Hf4AsN4Br2 [P63/mmc], (0001) surface / r2SCAN+D4 / E_surf: 0.1 J m⁻²
HfPtZn2 [#225], (311)-oriented surface / r2SCAN / E_surf: 1.3 J m⁻²
Al2AsGeK [#14], (100)-oriented surface / r2SCAN+rVV10 / E_surf: 0.5 J m⁻²
BGe2Os2ReSc3 [#38], (011)-oriented surface / r2SCAN / E_surf: 2.0 J m⁻²
Se9Te3 [#146], (0001)-oriented surface / r2SCAN+rVV10 / E_surf: 0.2 J m⁻²
ZnP2N4 [R-3], (10-11) surface / r2SCAN / E_surf: 2.1 J m⁻²
IrSb [#194], (21-30)-oriented surface / r2SCAN / E_surf: 1.1 J m⁻²
LaTiO2N [I212121], (121) surface / r2SCAN / E_surf: 1.4 J m⁻²